{"formula": "non-crystalline SiO2", "case": "one NH3 molecule, at one cell's bottleneck, in a ring of 9 Si and 9 O atoms, centred 2.48 Å from the nearest atom of the undisturbed glass, closest contact H to O 2.27 Å, at the transition state", "xc": "r²SCAN+rVV10", "remark": "a learned potential made the glass", "guest harm. vib. freq. (highest, glass fixed) [1/cm]": 3590, "harmonic wavenumber ν̃ of the 2nd highest guest mode in a rigid glass matrix [1/cm]": 3570, "3rd highest harmonic frequency of the guest (host atoms fixed) [1/cm]": 3450, "4th highest harmonic eigenfrequency of the guest with the glass immobilised [1/cm]": 1650, "5th highest harmonic eigenfrequency of the guest with the glass immobilised [1/cm]": 1640, "6th highest harmonic eigenfrequency of the guest with the glass immobilised [1/cm]": 1080}
{"formula": "organosilicate glass (SiCOH) in porous form (methyl:Si = 2:3, cell formula Si27C18O45H54)", "case": "one CH4 molecule, at one cell's bottleneck, centred 2.79 Å from the nearest atom of the undisturbed glass, closest contact H to H 2.40 Å, at the transition state", "xc": "r²SCAN+rVV10", "remark": "the glass is a bond-switching model; what the saddle joins is unconfirmed; one of the path's saddles is unconfirmed, so the barrier may be too low; a lower path may be missing; the top is approximate, as no saddle converged", "13th highest harmonic eigenfrequency of the guest with the glass immobilised [1/cm]": 100}